Relaxed structures from a DFT study of Si on Al's site next to Ti on Al's site in AlN (P63mc)

They can include metastable forms and reference structures, such as a clean host or a free molecule. Learned potentials proposed many of the starting structures, and made any amorphous part.

A periodic cell (Al148N150SiTi, charge +1, net moment 1 μB), relaxed in DD-r2SCAN (23.6% exact exchange):
300
Lattice="15.468 0 0 -7.734 13.3956 0 0 0 14.8518" pbc="T T T"
Al 0.011 1.787 0.001
Al 3.085 1.785 0
Al 6.153 1.783 0.001
Al 12.412 1.765 0.006
Al 1.544 4.464 -0.001
Al 4.635 4.465 -0.001
Al 7.707 4.511 0.009
Al 10.846 4.51 0.011
Al 3.09 7.133 0.001
Al -3.087 7.156 0.003
Al 6.177 7.158 0.002
Al 9.28 7.155 0
Al -4.639 9.824 0
Al -1.548 9.815 0.005
Al 1.562 9.806 0.007
Al 4.63 9.799 0.011
Al 7.734 9.824 0.002
Al -0.015 12.487 0.013
Si 3.121 12.47 0.01
Al 6.193 12.512 0.005
N 3.098 12.495 1.782
N -0.001 1.785 1.891
N 3.092 1.785 1.891
N 6.184 1.787 1.888
N 9.283 1.798 1.926
N 12.377 1.781 1.885
N -1.55 4.463 1.888
N 1.544 4.464 1.889
N 4.639 4.465 1.89
N 7.729 4.475 1.894
N 10.83 4.474 1.895
N -3.092 7.148 1.893
N 0 7.145 1.888
N 3.092 7.144 1.89
N 6.183 7.15 1.891
N 9.28 7.148 1.891
N -4.639 9.825 1.89
N -1.544 9.824 1.893
N 1.55 9.825 1.888
N 4.637 9.823 1.891
N 7.731 9.825 1.891
N -6.189 12.502 1.888
N -3.09 12.502 1.887
N 0.006 12.503 1.889
N 6.182 12.502 1.887
Al 1.547 0.892 2.477
Al 4.637 0.893 2.478
Al 7.731 0.904 2.479
Al 10.826 0.913 2.465
Al 13.927 0.894 2.482
Al -0.001 3.572 2.476
Al 3.092 3.572 2.476
Al 6.185 3.574 2.479
Al 9.278 3.587 2.486
Al 12.373 3.575 2.478
Al 1.545 6.249 2.476
Al 4.639 6.25 2.477
Al -1.547 6.251 2.475
Al 7.732 6.26 2.481
Al 10.828 6.26 2.482
Al -3.094 8.932 2.479
Al -0.003 8.927 2.478
Al 3.093 8.922 2.483
Al 6.19 8.929 2.481
Al 9.282 8.933 2.477
Al -4.64 11.61 2.474
Al -1.55 11.609 2.48
Al 1.536 11.601 2.471
Al 4.655 11.599 2.473
Al 7.738 11.608 2.477
N 1.545 0.892 4.367
N 4.641 0.893 4.367
N 7.731 0.892 4.368
N 10.831 0.878 4.352
N 13.92 0.892 4.367
N -0.002 3.571 4.366
N 3.092 3.572 4.366
N 6.188 3.572 4.369
N 9.281 3.577 4.374
N 12.371 3.568 4.367
N -1.547 6.251 4.366
N 1.546 6.251 4.366
N 4.639 6.252 4.367
N 7.732 6.255 4.37
N 10.828 6.254 4.371
N -3.093 8.932 4.368
N 0.002 8.932 4.365
N 3.093 8.93 4.367
N 6.185 8.934 4.368
N 9.28 8.933 4.367
N -4.64 11.611 4.364
N -1.543 11.61 4.367
N 1.558 11.616 4.352
N 4.63 11.614 4.352
N 7.73 11.611 4.365
Al 9.28 1.786 4.943
Al 0.001 1.787 4.953
Al 3.093 1.786 4.951
Al 6.186 1.786 4.956
Al 12.374 1.783 4.952
Al -1.547 4.465 4.951
Al 1.546 4.465 4.951
Al 4.639 4.465 4.951
Al 7.733 4.468 4.957
Al 10.827 4.468 4.957
Al -3.092 7.146 4.952
Al 0 7.143 4.952
Al 3.092 7.141 4.953
Al 6.185 7.145 4.954
Al 9.28 7.147 4.954
Al -4.64 9.825 4.952
Al -1.546 9.823 4.952
Al 1.548 9.823 4.95
Al 4.638 9.823 4.951
Al 7.734 9.824 4.953
Al -6.187 12.503 4.951
Al -3.094 12.503 4.951
Al 0.001 12.506 4.952
Al 3.095 12.504 4.967
Al 6.187 12.503 4.951
N -0.002 1.785 6.843
N 3.093 1.786 6.841
N 6.19 1.784 6.848
N 9.283 1.785 6.84
N 12.371 1.783 6.844
N -1.548 4.464 6.842
N 1.545 4.465 6.841
N 4.639 4.465 6.841
N 7.735 4.465 6.848
N 10.827 4.464 6.849
N -3.093 7.145 6.842
N 0 7.145 6.842
N 3.092 7.145 6.843
N 6.185 7.146 6.843
N 9.28 7.146 6.843
N -4.641 9.824 6.842
N -1.545 9.824 6.842
N 1.547 9.825 6.839
N 4.639 9.825 6.84
N 7.733 9.825 6.843
N -6.188 12.502 6.842
N -3.093 12.502 6.841
N 0.003 12.503 6.844
N 6.185 12.501 6.839
N 3.094 12.504 6.852
Al 1.547 0.892 7.425
Al 4.638 0.892 7.424
Al 7.737 0.894 7.432
Al 10.824 0.897 7.434
Al 13.921 0.892 7.426
Al -0.001 3.572 7.426
Al 3.092 3.572 7.425
Al 6.185 3.574 7.425
Al 9.28 3.57 7.431
Al 12.375 3.573 7.426
Al -1.547 6.251 7.426
Al 1.545 6.25 7.426
Al 4.639 6.251 7.426
Al 7.734 6.254 7.426
Al 10.827 6.254 7.425
Al -3.094 8.931 7.424
Al 0 8.929 7.426
Al 3.093 8.93 7.426
Al 6.187 8.931 7.426
Al 9.281 8.932 7.426
Al -4.641 11.609 7.426
Al -1.548 11.609 7.424
Al 1.544 11.606 7.427
Al 4.644 11.607 7.428
Al 7.734 11.61 7.427
N 1.546 0.892 9.316
N 4.638 0.891 9.315
N 7.74 0.894 9.336
N 10.823 0.896 9.333
N 13.92 0.89 9.32
N -0.002 3.571 9.317
N 3.092 3.572 9.316
N 6.184 3.574 9.315
N 9.28 3.566 9.334
N 12.376 3.571 9.318
N -1.547 6.25 9.318
N 1.546 6.251 9.318
N 4.639 6.251 9.317
N 7.733 6.254 9.316
N 10.827 6.254 9.316
N -3.094 8.931 9.315
N 0.002 8.93 9.319
N 3.093 8.931 9.321
N 6.185 8.932 9.318
N 9.28 8.932 9.317
N -4.641 11.61 9.318
N -1.547 11.609 9.316
N 1.546 11.604 9.316
N 4.644 11.606 9.317
N 7.732 11.61 9.32
Al 0.002 1.786 9.897
Al 3.091 1.786 9.897
Al 6.179 1.79 9.892
Al 9.281 1.788 9.927
Al 12.379 1.788 9.899
Al -1.546 4.466 9.901
Al 1.546 4.464 9.899
Al 4.637 4.465 9.899
Al 7.727 4.47 9.894
Al 10.832 4.471 9.895
Al -3.093 7.146 9.898
Al -0.001 7.142 9.9
Al 3.092 7.141 9.899
Al 6.185 7.145 9.898
Al 9.28 7.146 9.899
Al -4.64 9.823 9.899
Al -1.548 9.821 9.897
Al 1.546 9.819 9.902
Al 4.641 9.82 9.9
Al 7.734 9.823 9.899
Al -6.187 12.502 9.9
Al -3.095 12.502 9.899
Al -0.001 12.494 9.895
Al 3.094 12.495 9.879
Al 6.188 12.501 9.902
N 0 1.785 11.789
N 3.09 1.786 11.788
N 6.176 1.79 11.781
N 12.378 1.783 11.796
N -1.549 4.463 11.795
N 1.544 4.464 11.791
N 4.637 4.466 11.792
N 7.725 4.474 11.785
N 10.836 4.475 11.785
N -3.091 7.147 11.789
N 0 7.145 11.794
N 3.092 7.143 11.791
N 6.182 7.149 11.791
N 9.28 7.146 11.792
N -4.64 9.824 11.791
N -1.546 9.82 11.789
N 1.549 9.826 11.804
N 4.638 9.825 11.8
N 7.732 9.823 11.792
N -6.19 12.501 11.793
N -3.09 12.501 11.793
N 0.008 12.484 11.791
N 3.096 12.486 11.765
N 6.178 12.497 11.804
N 9.288 1.783 11.871
Al 7.696 0.873 12.349
Al 10.86 0.856 12.349
Al 1.547 0.892 12.374
Al 4.631 0.893 12.372
Al 13.931 0.893 12.373
Al 0 3.571 12.374
Al 3.091 3.571 12.374
Al 6.183 3.574 12.372
Al 9.281 3.617 12.356
Al 12.372 3.573 12.372
Al 1.545 6.248 12.374
Al -1.548 6.252 12.374
Al 4.639 6.25 12.374
Al 7.729 6.262 12.374
Al 10.831 6.262 12.374
Al -3.094 8.931 12.373
Al -0.003 8.928 12.373
Al 3.094 8.921 12.373
Al 6.189 8.931 12.373
Al 9.282 8.932 12.374
Al -4.641 11.608 12.374
Al -1.549 11.599 12.372
Al 1.561 11.61 12.353
Al 4.632 11.605 12.355
Al 7.735 11.606 12.374
N 7.64 0.825 14.226
N 9.28 3.703 14.247
N 10.932 0.702 14.26
N 1.544 0.89 14.265
N 4.621 0.889 14.263
N 13.939 0.886 14.264
N 12.356 3.549 14.269
N -0.004 3.569 14.266
N 3.09 3.571 14.266
N 6.189 3.571 14.266
N -1.548 6.25 14.268
N 1.544 6.25 14.266
N 4.639 6.253 14.267
N 7.721 6.282 14.265
N 10.838 6.278 14.266
N -3.09 8.935 14.266
N 0.011 8.944 14.268
N 3.094 8.924 14.267
N 6.177 8.948 14.266
N 9.279 8.938 14.266
N -4.642 11.609 14.266
N -1.536 11.591 14.266
N 4.562 11.628 14.298
N 7.717 11.608 14.267
N 1.649 11.657 14.298
Ti 9.264 1.818 14.723
Al -6.189 12.502 14.849
Al -3.093 12.499 14.848
Al -1.549 4.461 14.85
Al 0.001 7.143 14.85

A periodic cell (Al148N150SiTi, net moment 2 μB), relaxed in DD-r2SCAN (23.6% exact exchange):
300
Lattice="15.468 0 0 -7.734 13.3956 0 0 0 14.8518" pbc="T T T"
Al -0.001 1.786 0.003
Al 6.185 1.786 0
Al 9.279 1.785 0
Al 12.373 1.784 0
Al 4.638 4.466 0.001
Al 7.732 4.465 0.001
Al 10.827 4.464 0.004
Al -3.096 7.146 -0.001
Al -0.001 7.147 0.038
Al -4.64 9.823 0.002
Al 4.64 9.823 -0.001
Al 7.734 9.822 0
Al -6.187 12.502 0.001
Al -0.001 12.502 -0.001
Al 6.187 12.5 -0.001
N -0.004 1.791 1.904
N 3.091 1.783 1.887
N 6.185 1.786 1.891
N 9.28 1.785 1.891
N 12.374 1.787 1.897
N -1.552 4.449 1.859
N 1.537 4.444 1.882
N 4.635 4.465 1.893
N 7.734 4.464 1.893
N 10.834 4.46 1.905
N -3.101 7.142 1.889
N 6.191 7.145 1.886
N 9.278 7.144 1.887
N 3.108 7.152 1.869
N -4.64 9.822 1.895
N -1.563 9.836 1.869
N 1.562 9.835 1.868
N 4.644 9.825 1.89
N 7.735 9.823 1.891
N -6.189 12.504 1.893
N -3.099 12.507 1.886
N -0.001 12.503 1.891
N 3.099 12.508 1.887
N 6.188 12.502 1.89
N -0.006 7.142 1.969
Al 1.547 0.894 2.474
Al 4.638 0.893 2.474
Al 7.731 0.892 2.476
Al 10.825 0.892 2.473
Al 13.919 0.886 2.474
Al -0.016 3.582 2.455
Al 3.09 3.566 2.476
Al 6.184 3.572 2.476
Al 9.278 3.569 2.475
Al 12.384 3.569 2.459
Al -1.579 6.217 2.474
Al 1.587 6.233 2.475
Al 4.644 6.255 2.477
Al 7.732 6.252 2.475
Al 10.819 6.253 2.476
Al -3.086 8.928 2.474
Al 3.091 8.931 2.473
Al 6.188 8.93 2.475
Al 9.281 8.929 2.475
Al -0.001 8.983 2.477
Al -4.639 11.609 2.474
Al -1.552 11.615 2.476
Al 1.551 11.613 2.476
Al 4.64 11.608 2.474
Al 7.734 11.607 2.474
N -1.755 6.017 4.342
N 1.729 6.152 4.309
N 0.005 9.161 4.31
N 1.532 0.907 4.368
N 4.634 0.898 4.366
N 7.733 0.902 4.366
N 10.835 0.909 4.366
N 13.92 0.885 4.367
N 3.089 3.539 4.366
N -0.109 3.622 4.397
N 6.188 3.57 4.366
N 9.292 3.568 4.367
N 12.435 3.564 4.399
N 4.681 6.25 4.364
N 7.735 6.249 4.365
N 10.785 6.245 4.365
N -3.081 8.909 4.37
N 3.097 8.935 4.366
N 6.193 8.933 4.367
N 9.282 8.93 4.367
N -4.644 11.61 4.368
N 4.645 11.613 4.367
N 7.736 11.61 4.365
N -1.57 11.652 4.364
N 1.57 11.657 4.364
Ti -0.012 7.153 4.781
Al 6.183 1.786 4.95
Al 4.636 4.465 4.944
Al 7.733 4.465 4.948
Al -4.635 9.818 4.949
Al -0.001 12.507 4.946
Al -0.018 1.778 4.958
Al 3.094 1.776 4.958
Al 9.279 1.784 4.953
Al 12.38 1.756 4.964
Si -1.596 4.432 4.955
Al 1.57 4.463 4.957
Al 10.82 4.474 4.953
Al -3.14 7.115 4.956
Al 3.132 7.137 4.952
Al 6.199 7.146 4.954
Al 9.264 7.147 4.955
Al 4.641 9.823 4.95
Al 7.737 9.824 4.951
Al -1.548 9.87 4.952
Al 1.559 9.871 4.952
Al -6.191 12.503 4.95
Al -3.104 12.516 4.955
Al 3.105 12.517 4.954
Al 6.191 12.492 4.952
N -1.559 4.449 6.732
N -0.005 1.787 6.84
N 3.09 1.783 6.847
N 6.185 1.786 6.842
N 9.281 1.786 6.843
N 12.375 1.781 6.846
N 1.543 4.458 6.841
N 4.637 4.464 6.839
N 7.734 4.465 6.84
N 10.828 4.463 6.838
N -3.103 7.138 6.84
N 3.103 7.146 6.845
N 6.192 7.145 6.846
N 9.277 7.144 6.845
N -4.64 9.822 6.841
N -1.552 9.832 6.845
N 1.555 9.835 6.846
N 4.644 9.825 6.843
N 7.736 9.824 6.842
N -6.189 12.504 6.841
N -3.099 12.507 6.847
N -0.001 12.505 6.841
N 3.099 12.508 6.845
N 6.189 12.502 6.843
N -0.002 7.144 6.95
Al 1.547 0.891 7.428
Al 4.639 0.894 7.431
Al 7.731 0.893 7.426
Al 10.823 0.89 7.433
Al 13.921 0.885 7.433
Al 0.008 3.569 7.416
Al 3.093 3.572 7.428
Al 6.184 3.572 7.423
Al 9.275 3.57 7.427
Al 12.358 3.561 7.422
Al -1.539 6.27 7.412
Al 1.541 6.263 7.423
Al 4.641 6.252 7.428
Al 7.732 6.251 7.43
Al 10.822 6.253 7.432
Al -3.089 8.931 7.423
Al 0.003 8.926 7.421
Al 3.091 8.93 7.425
Al 6.188 8.931 7.427
Al 9.281 8.931 7.427
Al -4.641 11.608 7.426
Al -1.548 11.612 7.428
Al 1.547 11.612 7.428
Al 4.64 11.607 7.428
Al 7.735 11.607 7.428
N 1.543 0.894 9.317
N 4.638 0.895 9.32
N 7.733 0.896 9.317
N 10.828 0.896 9.321
N 13.92 0.892 9.318
N -0.013 3.577 9.301
N 3.091 3.57 9.318
N 6.187 3.572 9.315
N 9.282 3.572 9.316
N 12.38 3.573 9.304
N -1.563 6.229 9.309
N 1.559 6.243 9.325
N 4.644 6.25 9.319
N 7.734 6.25 9.32
N 10.823 6.249 9.318
N -3.093 8.926 9.317
N -0.001 8.945 9.326
N 3.094 8.931 9.32
N 6.189 8.931 9.318
N 9.281 8.93 9.318
N -4.643 11.609 9.317
N -1.549 11.614 9.32
N 1.548 11.615 9.32
N 4.641 11.611 9.318
N 7.734 11.61 9.318
Al -0.003 1.787 9.899
Al 3.092 1.786 9.902
Al 6.186 1.787 9.902
Al 9.278 1.786 9.904
Al 12.375 1.785 9.901
Al -1.551 4.466 9.916
Al 1.546 4.468 9.9
Al 4.639 4.465 9.901
Al 7.732 4.464 9.902
Al 10.826 4.465 9.9
Al -3.095 7.14 9.9
Al -0.001 7.143 9.865
Al 3.094 7.143 9.903
Al 6.187 7.144 9.901
Al 9.279 7.145 9.903
Al -4.639 9.822 9.9
Al -1.546 9.825 9.902
Al 1.545 9.825 9.902
Al 4.64 9.823 9.9
Al 7.734 9.823 9.902
Al -6.188 12.502 9.903
Al -3.095 12.503 9.901
Al -0.001 12.504 9.901
Al 3.094 12.503 9.903
Al 6.187 12.5 9.905
N -0.002 1.786 11.788
N 3.091 1.786 11.793
N 6.186 1.787 11.792
N 9.28 1.787 11.794
N 12.374 1.787 11.791
N -1.549 4.464 11.801
N 1.543 4.463 11.792
N 4.64 4.463 11.791
N 7.734 4.464 11.793
N 10.828 4.463 11.79
N -3.094 7.142 11.793
N -0.004 7.142 11.775
N 3.093 7.143 11.796
N 6.188 7.144 11.792
N 9.281 7.143 11.794
N -4.642 9.823 11.79
N -1.549 9.824 11.796
N 1.546 9.825 11.795
N 4.643 9.825 11.79
N 7.734 9.824 11.793
N -6.188 12.503 11.793
N -3.096 12.503 11.792
N -0.001 12.505 11.79
N 3.095 12.504 11.793
N 6.188 12.504 11.795
Al 1.545 0.893 12.377
Al 4.639 0.893 12.375
Al 7.732 0.893 12.377
Al 10.826 0.893 12.376
Al 13.921 0.893 12.377
Al 0.001 3.569 12.376
Al 3.092 3.572 12.374
Al 6.185 3.572 12.378
Al 9.28 3.572 12.379
Al 12.37 3.57 12.379
Al 10.828 6.25 12.377
Al -1.542 6.258 12.378
Al 1.539 6.255 12.374
Al 4.64 6.25 12.374
Al 7.733 6.251 12.376
Al -3.095 8.93 12.373
Al -0.001 8.924 12.373
Al 3.094 8.931 12.371
Al 6.187 8.93 12.376
Al 9.281 8.931 12.377
Al -4.641 11.609 12.376
Al -1.548 11.611 12.373
Al 1.545 11.611 12.373
Al 4.64 11.608 12.376
Al 7.734 11.609 12.378
N 1.543 0.893 14.269
N 4.639 0.894 14.265
N 7.733 0.894 14.268
N 10.828 0.894 14.268
N 13.921 0.894 14.271
N -0.001 3.566 14.262
N 3.093 3.572 14.265
N 6.186 3.572 14.269
N 9.281 3.573 14.271
N 12.369 3.569 14.267
N 4.642 6.249 14.262
N 7.734 6.25 14.266
N 10.827 6.247 14.269
N -1.542 6.256 14.276
N 1.538 6.253 14.277
N -3.098 8.929 14.262
N -0.001 8.923 14.274
N 3.097 8.933 14.257
N 6.188 8.931 14.266
N 9.281 8.93 14.268
N -4.642 11.609 14.268
N -1.548 11.613 14.261
N 1.546 11.614 14.262
N 4.641 11.61 14.267
N 7.734 11.609 14.269
Al 3.093 1.786 14.849
Al -1.548 4.462 14.831
Al 1.545 4.461 14.846
Al 3.097 7.148 14.841
Al 6.186 7.144 14.849
Al 9.279 7.144 14.849
Al -1.551 9.826 14.842
Al 1.552 9.826 14.841
Al -3.094 12.503 14.849
Al 3.093 12.502 14.849

A periodic cell (Al148N150SiTi, charge -1, net moment 3 μB), relaxed in DD-r2SCAN (23.6% exact exchange):
300
Lattice="15.468 0 0 -7.734 13.3956 0 0 0 14.8518" pbc="T T T"
Al 3.091 1.787 0.006
Al 6.187 1.787 0.005
Al 9.282 1.79 0.003
Al -1.55 4.465 0.027
Al 4.64 4.465 0.002
Al 7.736 4.464 0.002
Al 3.092 7.144 0.003
Al 6.188 7.144 0.001
Al -4.638 9.82 0.003
Al -1.549 9.819 0.01
Al 1.546 9.825 0.001
Al 4.642 9.826 0
Al 7.736 9.824 0.001
Al -6.187 12.503 0.003
Al -3.095 12.502 0.006
Al -0.001 12.504 0.004
Al 6.188 12.504 0
N 12.373 1.755 1.845
N 10.806 4.475 1.85
N 0.021 7.158 1.839
N 0 1.776 1.875
N 3.092 1.79 1.897
N 6.186 1.787 1.895
N 9.281 1.79 1.894
N -1.55 4.469 1.942
N 1.553 4.482 1.888
N 4.64 4.467 1.891
N 7.73 4.467 1.89
N -3.1 7.146 1.874
N 3.09 7.146 1.901
N 6.181 7.146 1.891
N 9.269 7.151 1.874
N -4.638 9.82 1.892
N -1.542 9.813 1.91
N 1.547 9.823 1.895
N 4.641 9.824 1.89
N 7.733 9.824 1.889
N -6.185 12.499 1.891
N -3.092 12.5 1.897
N -0.001 12.502 1.895
N 3.091 12.495 1.885
N 6.188 12.497 1.888
Al 1.541 0.891 2.482
Al 4.639 0.894 2.481
Al 7.737 0.897 2.482
Al 10.83 0.89 2.479
Al 13.916 0.896 2.472
Al 12.325 3.543 2.457
Al 0.015 3.559 2.498
Al 3.091 3.579 2.482
Al 6.189 3.575 2.48
Al 9.287 3.582 2.497
Al 10.821 6.248 2.469
Al -1.533 6.294 2.469
Al 1.53 6.263 2.456
Al 4.639 6.251 2.476
Al 7.734 6.252 2.476
Al -3.1 8.913 2.502
Al 0.008 8.917 2.465
Al 3.098 8.935 2.476
Al 6.189 8.931 2.475
Al 9.28 8.927 2.477
Al -4.641 11.603 2.481
Al -1.546 11.604 2.482
Al 1.547 11.611 2.475
Al 4.641 11.612 2.475
Al 7.734 11.61 2.477
N 12.15 3.369 4.258
N 0.12 3.5 4.334
N 10.756 6.289 4.332
N -1.37 6.607 4.291
N 10.792 0.83 4.364
N 1.559 0.867 4.369
N 4.64 0.891 4.371
N 7.729 0.891 4.371
N 13.922 0.875 4.364
N 3.107 3.594 4.371
N 6.181 3.576 4.37
N 9.257 3.59 4.379
N 1.478 6.328 4.397
N 4.621 6.257 4.369
N 7.706 6.258 4.367
N -3.111 8.914 4.383
N 0.063 8.903 4.401
N 3.106 8.938 4.369
N 6.185 8.931 4.367
N 9.266 8.942 4.367
N -4.637 11.6 4.37
N -1.54 11.589 4.372
N 1.538 11.597 4.367
N 4.64 11.603 4.368
N 7.734 11.606 4.368
Ti -1.709 4.557 4.795
Al 12.339 1.727 4.95
Al 3.086 1.792 4.947
Al 9.29 1.802 4.944
Si 0.038 7.22 4.949
Al 9.257 7.155 4.949
Al -3.094 12.495 4.95
Al 0.008 1.782 4.952
Al 6.187 1.79 4.951
Al 1.531 4.453 4.959
Al 4.645 4.469 4.957
Al 7.733 4.471 4.955
Al 10.889 4.496 4.958
Al -3.077 7.038 4.965
Al 6.176 7.148 4.953
Al 3.099 7.165 4.961
Al -4.641 9.808 4.954
Al -1.567 9.794 4.952
Al 1.583 9.842 4.969
Al 4.652 9.827 4.955
Al 7.731 9.827 4.953
Al -6.182 12.492 4.953
Al -0.001 12.503 4.952
Al 3.085 12.482 4.957
Al 6.19 12.501 4.952
N 0.018 7.167 6.729
N 0.008 1.772 6.849
N 3.095 1.788 6.842
N 6.185 1.787 6.844
N 9.277 1.783 6.843
N 12.369 1.771 6.846
N 1.559 4.472 6.845
N 4.642 4.47 6.848
N 7.722 4.469 6.849
N 6.18 7.148 6.845
N 9.271 7.149 6.846
N 3.093 7.151 6.845
N -4.646 9.829 6.848
N -1.543 9.824 6.841
N 4.642 9.824 6.846
N 7.731 9.825 6.846
N -6.185 12.498 6.846
N -3.093 12.502 6.842
N 0.001 12.501 6.844
N 3.092 12.494 6.849
N 6.187 12.499 6.846
N 10.806 4.465 6.867
N -3.101 7.166 6.87
N 1.556 9.828 6.852
N -1.523 4.453 7.009
Al 1.547 0.89 7.426
Al 4.639 0.894 7.424
Al 7.734 0.895 7.423
Al 10.826 0.895 7.427
Al 13.921 0.9 7.425
Al 0 3.566 7.43
Al 3.096 3.573 7.427
Al 6.186 3.573 7.429
Al 9.277 3.573 7.422
Al 12.384 3.585 7.406
Al -1.568 6.225 7.391
Al 1.551 6.245 7.415
Al 10.829 6.248 7.423
Al 4.641 6.251 7.43
Al 7.732 6.252 7.426
Al -3.1 8.934 7.425
Al 0.002 8.947 7.419
Al 3.101 8.935 7.436
Al 6.189 8.932 7.43
Al 9.28 8.93 7.427
Al -4.641 11.609 7.428
Al -1.547 11.611 7.424
Al 1.547 11.616 7.435
Al 4.643 11.612 7.429
Al 7.734 11.611 7.428
N 1.553 0.888 9.32
N 4.64 0.892 9.318
N 7.73 0.891 9.316
N 10.822 0.887 9.32
N 13.922 0.892 9.321
N 0.027 3.558 9.335
N 3.098 3.574 9.319
N 6.183 3.571 9.321
N 9.268 3.569 9.321
N 12.356 3.561 9.326
N -1.533 6.283 9.307
N 1.539 6.26 9.303
N 4.637 6.253 9.32
N 7.729 6.253 9.319
N 10.825 6.255 9.322
N -3.095 8.944 9.32
N 0.004 8.927 9.304
N 3.096 8.932 9.321
N 6.186 8.931 9.321
N 9.279 8.934 9.32
N -4.639 11.612 9.32
N -1.546 11.61 9.316
N 1.544 11.609 9.323
N 4.64 11.608 9.32
N 7.735 11.609 9.32
Al -1.545 4.467 9.836
Al 0.005 1.784 9.903
Al 3.093 1.786 9.901
Al 6.186 1.786 9.902
Al 9.278 1.786 9.897
Al 12.371 1.789 9.897
Al 1.548 4.464 9.9
Al 4.64 4.465 9.904
Al 7.731 4.465 9.899
Al 10.824 4.462 9.891
Al -3.09 7.15 9.886
Al -0.004 7.147 9.911
Al 3.091 7.146 9.899
Al 6.186 7.145 9.903
Al 9.281 7.145 9.898
Al -4.641 9.826 9.902
Al -1.548 9.824 9.897
Al 1.547 9.824 9.901
Al 4.642 9.825 9.906
Al 7.734 9.825 9.902
Al -6.186 12.502 9.902
Al -3.093 12.503 9.902
Al -0.003 12.505 9.904
Al 3.093 12.503 9.902
Al 6.188 12.505 9.899
N 0.003 1.784 11.796
N 3.095 1.787 11.793
N 6.186 1.786 11.794
N 9.276 1.784 11.788
N 12.373 1.782 11.792
N -1.545 4.468 11.76
N 1.551 4.47 11.792
N 4.64 4.467 11.795
N 7.729 4.466 11.79
N 10.823 4.466 11.788
N -3.092 7.148 11.784
N 0.003 7.148 11.798
N 3.094 7.146 11.788
N 6.184 7.146 11.793
N 9.276 7.148 11.789
N -4.641 9.825 11.793
N -1.544 9.826 11.787
N 1.546 9.824 11.79
N 4.639 9.823 11.795
N 7.732 9.824 11.793
N -6.186 12.502 11.794
N -3.092 12.503 11.795
N -0.002 12.502 11.796
N 3.092 12.499 11.792
N 6.187 12.499 11.789
Al 1.547 0.893 12.378
Al 4.64 0.893 12.38
Al 7.734 0.894 12.38
Al 10.824 0.894 12.37
Al 13.922 0.892 12.368
Al -0.008 3.578 12.364
Al 3.092 3.572 12.378
Al 6.187 3.573 12.378
Al 9.279 3.572 12.368
Al 12.38 3.578 12.359
Al -1.551 6.242 12.364
Al 1.55 6.251 12.374
Al 4.639 6.252 12.378
Al 7.733 6.251 12.374
Al 10.827 6.253 12.362
Al -3.092 8.93 12.372
Al -0.001 8.935 12.376
Al 3.093 8.93 12.377
Al 6.188 8.931 12.378
Al 9.281 8.931 12.375
Al -4.64 11.609 12.38
Al -1.547 11.608 12.381
Al 1.546 11.61 12.377
Al 4.641 11.611 12.376
Al 7.734 11.61 12.377
N 10.824 6.257 14.249
N 1.55 0.892 14.267
N 4.64 0.892 14.272
N 7.732 0.893 14.271
N 10.819 0.89 14.255
N 13.925 0.887 14.252
N -0.005 3.577 14.266
N 3.093 3.572 14.269
N 6.185 3.572 14.268
N 9.274 3.569 14.254
N 12.379 3.575 14.258
N -1.548 6.245 14.261
N 1.554 6.252 14.257
N 4.638 6.253 14.269
N 7.73 6.25 14.262
N -3.091 8.933 14.263
N -0.001 8.939 14.261
N 3.093 8.93 14.27
N 6.187 8.931 14.268
N 9.281 8.934 14.263
N -4.639 11.609 14.27
N -1.548 11.607 14.275
N 1.545 11.608 14.268
N 4.64 11.609 14.265
N 7.735 11.609 14.266
Al -0.003 1.786 14.845
Al 12.374 1.779 14.829
Al 10.822 4.469 14.832
Al -3.097 7.142 14.845
Al 0.003 7.145 14.822
Al 9.279 7.145 14.845
Al 1.544 4.467 14.85
Al 3.093 12.505 14.85
